Simulation summary

HSE06 hybrid DFT gives Pb2LuTaO6 (space group Fm-3m) a magnetization M of 0.00 μB per atom.